## amorphous Ga-Zn oxide (Ga:Zn = 2:1), Zn atom (bonded to 4 O at 1.86 to 2.10 Å), defect-free, quenched sample 3
r2SCAN results
remark: such values missed their lab check; a learned potential made the glass
⁶⁷Zn quadrupolar coupling constant C_Q: -30.0 MHz
asymmetry parameter η of the electric field gradient tensor: 0.65

## elementary step CH2CCH(CH2)O* + O* → CH2CH(O)CCH* + OH* on Rh(100)
harmonic transition-state theory on r2SCAN+rVV10//rev-vdW-DF2 results
remark: the same calculation in rev-vdW-DF2 missed its lab check on barriers; a lower path, on which other bonds change too, may exist
log10 of the forward rate constant in s⁻¹ at 200 °C, per site at unit coverages: 1.3
log10 of the forward rate constant in s⁻¹ at 300 °C, per site at unit coverages: 3.3
log10 of the forward rate constant in s⁻¹ at 400 °C, per site at unit coverages: 4.7
log10 of the reverse rate constant in s⁻¹ at 300 °C, per site at unit coverages: 0.0

## MgZnO2 (Pmc2₁) with 6.25% W substitution for Zn (1.3×10²¹ cm⁻³), ordered alloy, periodic array of neutral dopants, at the undoped r2SCAN lattice, site symmetry 1, no spin-orbit coupling
HSE06 on r2SCAN geometries results
remark: not checked against measurements; another form is close in energy, and other methods may prefer it
theoretical mean position of the second-lowest majority-spin-channel impurity band within the gap with respect to the valence-band top: 2.44 eV
theoretical lowest energy of the second-lowest majority-spin impurity band in the forbidden gap, measured from the valence-band maximum: 2.24 eV
theoretical upper edge of the second-lowest majority-channel impurity band within the gap, above the valence-band edge: 2.49 eV
filling of the second-lowest majority-spin dopant-induced band in the gap: 100 %
W-projected weight of the second-lowest majority-spin impurity band within the bandgap: 31 %
weight of the second-lowest majority-spin in-gap impurity band on the atoms neighboring W: 21 %

## interface-adjacent O interstitial in the Al2O3/Al0.25Ga0.75N(0001) heterostructure, 5.9 Å into the Al0.25Ga0.75N from interface 1, the Ga face, (0001), of Al0.25Ga0.75N against Al2O3, bonded to 1 Al + 3 Ga at charge +2, bonded to 1 Al + 2 Ga at charge -2, Fermi level at the VBM of Al0.25Ga0.75N, against O2 molecules
HISS results
remark: one site in one model; not checked against measurements
E_form(q = 0): 1.19 eV
E_form(q = -1): 5.21 eV

## hydroxylated m-HfO2(-111) (2.3 terminal OH and 2.3 μ-OH per nm²), loss peak (mostly the O-H stretch of OH bonded to Hf) in the infrared difference spectrum (after less before, reacting groups only, field normal to the surface, 20 cm-1 line width) of the step O-H* + SiH3(NSi2H6) → O-SiH3* + disilazane, cell area 1.3 nm²
r2SCAN+rVV10 results
remark: not checked against measurements; the product may have lower forms
magnitude of the negative IR difference peak per cell, as the intensity of one line of equal height: 13 km/mol

## antimonselite (Sb2Se3), Cd_Sb defect, Wyckoff 4c, CN = 6 (Se), d_avg = 2.95 Å
r2SCAN+rVV10 results
nearest-neighbour Cd–Se distance, charge state +1: 2.68 Å
off-centre displacement of the Cd atom at charge +1: 0.79 Å
nearest-neighbour Cd–Se distance, charge state -1: 2.67 Å
off-centre displacement of the Cd atom at charge -1: 0.63 Å

## amorphous ternary oxide containing indium and gallium in a mole ratio of 1 to 5, O atom (bonded to 1 In and 2 Ga; 3.18 Å from the defect) at interstitial H (charge +1; as a hydroxyl; nearest metals Ga at 2.3 Å, In at 2.6 Å, Ga at 2.7 Å, In at 2.9 Å and In at 2.9 Å)
r2SCAN results
remark: not checked against measurements; a learned potential made the glass; without the cell's charged background, about 0.2 eV higher per unit of positive charge; with the core hole its sign may differ
initial-state O 1s core-level binding energy shift relative to the O average in the defect-free film: 0.77 eV
O 1s BE shift (initial state only, same atom, defective minus pristine): 0.48 eV

## amorphous InGaZnO4, Ga atom (bonded to 5 O; 3.29 Å from the defect) at an O vacancy with one H 2.1 Å away (charge -1; as H on metal; the missing O was bonded to 1 Ga and 2 Zn; the metals nearest to the vacant site are Zn at 1.4 Å, Ga at 1.6 Å, Zn at 2.8 Å, Zn at 3.4 Å and Zn at 3.6 Å)
LAK on r2SCAN geometries results
remark: such values missed their lab check; a learned potential made the glass; metals trap two of the electrons, and in HSE06 such forms are almost never as stable as charge +1
gallium-71 quadrupolar coupling C_Q: -16.7 MHz

## neutral aqueous hydrolysis of SiH(SiH3)F-H (a molecular model of silicon) at the Si–H bond, neat H₂O, associative path, 3 added explicit H₂O
r2SCAN-D4/SMD//B3LYP-D4 results
remark: this method missed its lab check
overall free-energy barrier ΔG‡ (25 °C, largest climb from the reactants or any earlier minimum): 53.1 kJ mol⁻¹
log10 of the Eyring rate constant per bond (s⁻¹) in pure water at 25 °C: 3.5

## bilayer of GaSe-type Ga2SSe (Se-Ga-Ga-S from the bottom) on GaS in AbbA BaaB stacking, anion positions in capital letters, lowest plane first, strained to remove the lattice mismatch
optB86b-vdW results
remark: not checked against measurements; sensitive to the choice of valence shells
interlayer spacing d (between the facing atomic planes): 3.225 Å

## pristine In0.5Ga0.5As (110) facet, C atom (bonded to 3 H and C) of intact adsorbed acetic acid, at a coverage of 0.69/nm²
PBEsol ΔSCF on r2SCAN+rVV10 geometries results
remark: not checked against measurements; the alloy is an ordered stand-in
ΔBE(C 1s) vs. C bonded to 3 H and C in AcOH(g): -0.93 eV

## gas-phase formation of Sn(CH3)3Cl and Si(CH3)4 from Sn(CH3)4 and SiCl(CH3)3 via ligand exchange
r2SCAN-D4//ωB97X-D3(BJ) results
remark: not checked against measurements
ΔrH(298 K): -19.0 kJ mol⁻¹

## gas-phase reaction Ga(CH3)3 + CH3CH2OH → Ga(CH3CH2O)(CH3)2 + CH4
transition-state theory with Eckart tunneling on ωB97M-V//ωB97X-D3(BJ) results
remark: this method missed its lab check on rates
log10 of the fraction of collisions leading to reaction at 100 °C (high-pressure limit): -9.6
log10 of the fraction of collisions leading to reaction at 200 °C (high-pressure limit): -8.8
log10 of the fraction of collisions leading to reaction at 300 °C (high-pressure limit): -8.2
log10 of the fraction of collisions leading to reaction at 400 °C (high-pressure limit): -7.7

## substitutional Ga on one Sc site 2.6 Å below the Sc-terminated ScSi(010) surface, setting with b > a > c
RPBE on rescaled rev-vdW-DF2 geometries results
remark: the same calculation in rev-vdW-DF2 missed its lab check on pure metals; run without spin, though it may be magnetic
reaction energy of Ga-for-Sc substitution by GaH3 gas, with 3/2 H2(g) and solid Sc as by-products: 1.48 eV

## reaction NH3* + Cl* → NH2* + HCl* on Al/Cu-terminated η2-CuAl(001) (axes b < c < a)
r2SCAN+rVV10//rev-vdW-DF2 results
remark: the same calculation in rev-vdW-DF2 missed its lab check; a lower minimum lies just before the saddle
ETS − EIS, with the reactants adsorbed separately as the initial state: 1.95 eV

## ordered In0.25Al0.75P [P-43m], Ir_Al defect, atomically ordered alloy
r2SCAN results
nearest-neighbour Ir–P distance, charge state +2: 2.28 Å
off-centre displacement of the Ir atom at charge +2: 0.01 Å
nearest-neighbour Ir–P distance, charge state +1: 2.30 Å
off-centre displacement of the Ir atom at charge +1: 0.02 Å

## one bromine atom on free-standing monolayer hexagonal BN with a four-atom pore made by removing one B and its three neighbours
r2SCAN+rVV10 results
remark: not checked against measurements; roughly relaxed, and needn't be a minimum or a saddle
energy relative to the free atom held at the neck of the widest channel: 1.32 eV

## O3 adsorbed on Ir(111) precovered with 7.8 CO per nm², 1.03 nm² cell
optB88-vdW//rev-vdW-DF2 results
remark: the same calculation in rev-vdW-DF2 missed its lab check on clean surfaces; the layer rearranges into a higher form than its reference, and a lower one may exist; an adsorbed state may be short-lived; it may split as it lands
adsorbate binding energy (negative = attractive): -2.40 eV
adsorption energy relative to that on the clean surface (positive = destabilized): 0.33 eV

## single oxygen vacancy near the interface between (100)-oriented orthorhombic Hf0.5Zr0.5O2 and the amorphous Al2O3 beneath it, 5.9 Å into the orthorhombic Hf0.5Zr0.5O2 from interface 1, total charge 0, reaction: among the atoms of the O vacancy + H2, a step that breaks Zr-H and Hf-H and forms Hf-H
HSE06 results
remark: one path at one site in one model; not checked against measurements
energy change from the isolated neutral site and gaseous H2 to the final state: -1.10 eV

## cation-codoped polar orthorhombic Hf0.5Zr0.5O2 containing Al (6.25% of cation sites) and Ta (6.25% of cation sites), film orientation (001), biaxial strain -2%, one Hf14Zr14Al2Ta2O64 SQS, switching path: uniform, via tetragonal
HSE06 on r2SCAN+rVV10 geometries results
remark: not checked against measurements; the tetragonal structure is distorted
polarization switching barrier: 58.7 meV per formula unit

## bare α-quartz SiO2(0001), closed by siloxane bridges, etch step (*O)2SiF2 + H2O(g) → (*O)SiF2(OH) + *OH (H2O breaking the Si-O back bond; once the site has reacted with 2 HF), 1.44 nm² surface cell
transition-state theory on r2SCAN+rVV10 results
remark: this method missed its lab check on barriers
log10 of the rate in s⁻¹ at which a free site reacts over the barrier with the gas at 1 Torr, 25 °C: -8.9
log10 of the rate in s⁻¹ at which a free site reacts over the barrier with the gas at 1 Torr, 250 °C: -4.6
log10 of the rate in s⁻¹ at which a free site reacts over the barrier with the gas at 1 Torr, 600 °C: -2.1
log10 of the rate coefficient in s⁻¹ for crossing the activation barrier from the adsorbed state, 25 °C: -4.7
log10 of the rate coefficient in s⁻¹ for crossing the activation barrier from the adsorbed state, 250 °C: 1.7
log10 of the rate coefficient in s⁻¹ for crossing the activation barrier from the adsorbed state, 600 °C: 5.0

## reaction Ru(C2H5)Cp(CO)2* → Ru(C2H5)(CO)2* + (Cp)* on Ru(10-11)
rev-vdW-DF2 results
remark: DFT didn't follow the whole path
length of the breaking Ru-C bond in the transition state: 2.17 Å
absolute value of the transition-state imaginary frequency, frozen slab: 76 1/cm
transition-state net Bader charge of the adsorbate: -1.42 e
zero-point energy correction to the forward activation energy: -0.06 eV

## monoclinic ZrO2 [P21/c], Sr on Zr's site next to interstitial H, charge -1
r2SCAN results
remark: such values missed their lab check
initial-state ΔBE(O 1s) vs. defect-free crystal (single atom at r = 1.0 Å from defect center): 0.70 eV
initial-state ΔBE(O 1s) vs. defect-free crystal (single atom at r = 2.1 Å from defect center): -0.79 eV
initial-state ΔBE(O 1s) vs. defect-free crystal (single atom at r = 2.4 Å from defect center): -0.60 eV
initial-state ΔBE(O 1s) vs. defect-free crystal (single atom at r = 2.5 Å from defect center): -0.45 eV
initial-state ΔBE(O 1s) vs. defect-free crystal (single atom at r = 2.8 Å from defect center): -0.13 eV
initial-state ΔBE(O 1s) vs. defect-free crystal (single atom at r = 3.1 Å from defect center): -0.04 eV

## amorphous ternary oxide containing indium and zinc in a mole ratio of 2 to 1, In atom (neighbours O at 2.01, 2.15, 2.35, 2.36 and 2.50 Å; H at 1.76 Å; nearest metal Zn at 3.07 Å; 1.76 Å from the defect) at an O vacancy holding one H (charge -1; as H on metal; the missing O was bonded to 3 In and 1 Zn; nearest metals In at 1.9 Å, In at 2.1 Å, In at 2.6 Å, Zn at 2.7 Å and In at 2.9 Å)
r2SCAN results
remark: such values missed their lab check, which had only other elements; a learned potential made the glass; it may ionize in a larger cell; metals trap two of the electrons, and in HSE06 such forms are almost never as stable as charge +1
nuclear quadrupole interaction constant C_Q(¹¹⁵In): -433 MHz
asymmetry parameter η of the electric field gradient tensor: 0.55

## amorphous ternary oxide containing indium and zinc in a mole ratio of 1 to 2, O atom (bonded to 2 In and 2 Zn; 3.33 Å from the defect) at an O vacancy holding one H (charge -1; as H on metal; the missing O was bonded to 5 Zn; nearest metals Zn at 1.8 Å, Zn at 1.9 Å, Zn at 2.1 Å, Zn at 2.2 Å and Zn at 2.3 Å)
r2SCAN results
remark: not checked against measurements; a learned potential made the glass; it may ionize in a larger cell; metals trap two of the electrons, and in HSE06 such forms are almost never as stable as charge +1; without the cell's charged background, about 0.2 eV higher per unit of positive charge; with the core hole its sign may differ
initial-state O 1s core-level binding energy shift relative to the O average in the defect-free film: 0.26 eV
O 1s BE shift (initial state only, same atom, defective minus pristine): 0.02 eV

## PF2 adsorbed on the (110) facet of tetragonal-phase MoSi2 terminated by molybdenum and silicon
rev-vdW-DF2 results
remark: some starts fell apart, so it may be short-lived
net charge of the adsorbed species by Bader analysis: -0.71 e
ΔWF on adsorption, 1.25 nm² per adsorbate: 0.37 eV
maximum harmonic vibrational wavenumber of the adsorbate: 758 1/cm

## N dangling bond (backed by two Si) with added OH near the interface of nitrided SiO2 on Si(001), distance from interface 2 into the amorphous SiO2: 2.0 Å
r2SCAN results
remark: one site in one model; the site was built around H, so may be tight; a lower structure may be missing; not checked against measurements
energy released on binding a free OH radical, EF at the VBM of Si: 2.00 eV
energy released on binding a free OH radical, Fermi level at the middle of the Si band gap: 1.62 eV
Eb (>0 bound, free OH radical reference) with EF at the CBM of Si: 1.24 eV

## silicon precursor trisilylamine on pristine Cu(100), non-dissociative adsorption, θ = 0.99 nm⁻²
r2SCAN+rVV10 results
remark: at best metastable, as a reacted form is lower in r2SCAN+rVV10
shortest bond from adsorbate Si to surface Cu: 2.35 Å
shortest bond from adsorbate H to surface Cu: 1.60 Å
largest-magnitude change in Si-H bond length on adsorption (signed): 0.212 Å

## amorphous indium gallium zinc oxide with an atomic ratio of In:Ga:Zn = 1:3:6, Zn atom (bonded to 3 O at 1.83 to 2.10 Å), pristine structure from quench run 8
HSE06 on r2SCAN geometries results
remark: such values missed their lab check; a learned potential made the glass; the sign means little, as η is near 1
⁶⁷Zn quadrupolar coupling constant C_Q: -51.2 MHz

## MgO(111) pre-hydroxylated to 13.1 bridging OH per nm², with 8.7 HCl per nm² subsequently adsorbed, removal of one surface atom as H2O(g), 0.92 nm² surface cell
RPBE//r2SCAN+rVV10 results
remark: not checked against measurements; a rebuilt layer, which a real surface needn't reach; an upper bound
ΔE_removal at the most favorable site found, with any ligands drawn from the surface: 0.48 eV

## gaseous ClF, name: chlorine monofluoride
binary-encounter-Bethe (BEB) theory on Hartree-Fock orbitals with an ωB97M-V threshold results
remark: this method missed its lab check
maximum total EI cross section: 4.04 Å²

## c-BN, Si_B-H_i, charge +1, spin 1/2, about C3v symmetry, nucleus: Si with 1 H at 1.63 Å and 4 N at 1.70 Å, part of the defect, 1.63 Å from the atom with the most spin
HSE06 results
remark: this charge is never the stable one; the isotropic part lacks core polarization
smallest-magnitude principal value of the ²⁹Si hyperfine tensor: 3.30 MHz
²⁹Si A-tensor principal component of second-largest magnitude: 28.0 MHz
largest-magnitude principal component of A(²⁹Si): 28.0 MHz